Simulation summary

Task: estimate the r2SCAN+U+rVV10 result for Cs₃MnBr₅ (cesium manganese bromide) (space group I4/mcm, tetragonal).
Answer: compression modulus 14 GPa

Q: What does r2SCAN+U give for LiCu₃Hf₂O₆ (lithium copper hafnium oxide) (space group P6₃/mcm, hexagonal)?
A: The compression modulus is 99 GPa.

Task: estimate the r2SCAN+rVV10 result for HfNbO4 (space group Cmmm).
Answer: compression modulus 232 GPa

Task: estimate the r2SCAN result for Co4Be2GeSi (space group P4/mmm).
Answer: compression modulus 226 GPa

Task: estimate the r2SCAN+rVV10 result for ordered GeSe₀.₅S₀.₅ (space group R3m, rhombohedral).
Answer: compression modulus 40 GPa

Q: What does r2SCAN give for SrPr3Te4 (space group Pm-3m)?
A: The compression modulus is 54 GPa.

Task: estimate the PBEsol result for TiVC2 (space group I41/amd).
Answer: compression modulus 298 GPa

Task: estimate the r2SCAN+U result for BiFe₂SbO₆ (space group R3, rhombohedral).
Answer: compression modulus 71 GPa

Q: What does r2SCAN give for NaTiO(PO₄) (space group Pnma, orthorhombic)?
A: The compression modulus is 105 GPa.

Q: What does r2SCAN+rVV10 give for cubic perovskite cesium cadmium bromide?
A: The compression modulus is 32 GPa.

Task: estimate the r2SCAN result for MnFeSi₂ (manganese iron silicide) (space group P2₁, monoclinic).
Answer: compression modulus 196 GPa

Q: What does r2SCAN+rVV10 give for Cs₂CdTe₂ (cesium cadmium telluride) (space group Ibam, orthorhombic)?
A: The compression modulus is 17 GPa.